SnSSe (S-Sn-Se from the top) on GaSe in the AbbA CaB stacking, stacking listed bottom to top, anions in uppercase, layers strained to a common in-plane lattice constant
functional: LDA
remark: not checked against measurements
energy relative to AbbA BcA stacking: 6.22 meV per unit cell
interlayer spacing between the facing atomic planes: 3.010 Å
electrostatic potential step (vacuum above minus below): -312.7 mV
interlayer shear mode of rigid layers: 15.5 cm-1
interlayer breathing mode of rigid layers: 26.6 cm-1